With harmonic transition-state theory on optB88-vdW//rev-vdW-DF2, we obtain for the dissociation of adsorbed CH3CH2OH to adsorbed CH3CH2O and H on Mo(110) with 2.3 preadsorbed acetylacetonate ligands per nm² (1.75 nm² cell, acac: acetylacetonate) (remark: the same calculation in rev-vdW-DF2 missed its lab check on clean surfaces' barriers; the layer has a lower arrangement that the search missed; the barrier may be too high, as the path starts above the reactants' lowest state) a log10 k_f(200 °C) in s⁻¹ of 8.2, a log10 k_f(300 °C) in s⁻¹ of 9.1, a log10 k_f(400 °C) in s⁻¹ of 9.7 and a log₁₀(k_−1/s⁻¹), reverse step, per site with θ = 1 for each reacting adsorbate, T = 300 °C of -3.8.